Simulation summary

When the reaction EtI → I* + C2H5* (EtI = iodoethane) on non-crystalline Al2O3 with 7.2 surface OH groups per square nanometer (1.11 nm² supercell, gas pressure 10 Pa) is calculated with transition-state theory on r2SCAN+rVV10 (remark: this method missed its lab check on sticking probabilities; one patch of a glass that a learned potential made; other bonds change too; the product can fall back, so it assumes a further step that takes 1 s; the slab has a lower form; with estimated vibrations), the log10 of the site-normalized net reaction rate in s⁻¹ at 150 °C, with competing channels neglected is -9.5, the log10 of the site-normalized net reaction rate in s⁻¹ at 250 °C, with competing channels neglected is -10.2, the log10 of the site-normalized net reaction rate in s⁻¹ at 350 °C, with competing channels neglected is -10.8 and the log10 of the site-normalized net reaction rate in s⁻¹ at 450 °C, with competing channels neglected is -11.2.
When the splitting of surface-bound Ta(HBr)(NH2)Br2 into surface-bound Ta(NH2)Br2 and HBr on the nitrogen-terminated (10-11) face of the epsilon phase of TaN is calculated with r2SCAN+rVV10//rev-vdW-DF2 (remark: this method puts whole depositions too far uphill), the reaction energy with each species adsorbed separately is -0.58 eV.
We ran RPBE at r2SCAN's lattice on a nitrogen–nitrogen defect pair (N_O–N_O) in β-Ga2O3 (C2/m) (charge 0, at a 3-fold site of O, C2h symmetry) and found that its N-N bond distance at the defect site is 1.538 angstrom.
When a free-standing (-101) film of 12 cation layers cut from monoclinic (P21/c) Hf0.5Zr0.5O2 (Hf and Zr in alternate planes, bare) is calculated with r2SCAN+rVV10 (remark: not checked against measurements), the surface energy (mean of both faces) is 1.75 J m⁻², the excess energy over the monoclinic bulk crystal (space group P21/c) is 318.1 meV per cation and the magnitude of the vacuum-level offset between the two faces is 0.01 eV.